When H loss from adsorbed AlH(CH3)2 to give Al(CH3)2* and H* on the Al/Sc termination of Al3Sc(111) after preadsorption of 8.6 Br atoms nm⁻² (surface cell area 1.16 nm²) is calculated with harmonic transition-state theory on RPBE//rev-vdW-DF2 (remark: the layer rearranges into a higher form than its reference, and a lower one may exist; an adsorbed state may be short-lived; the saddle has no imaginary mode on a rigid slab), the log10(k_rev/s⁻¹) at 300 °C, per site at unit coverages is 3.2.